Compound	Case	Method	Remark	Thermodynamic threshold (T = 0 K) [eV]
gas-phase dissociative electron attachment e⁻ + AlMe → Al + CH3⁻	-	PBE0-D3(BJ)//ωB97X-D3(BJ)	not checked against measurements	3.01
the gas-phase dissociative electron attachment e⁻ + Rh(acac) → Rh⁻ + acac	acac: acetylacetonato	r²SCAN-D4//ωB97X-D3(BJ)	not checked against measurements; a ground state's spin is unsure; an atom's spin-orbit lowering may be too small	2.39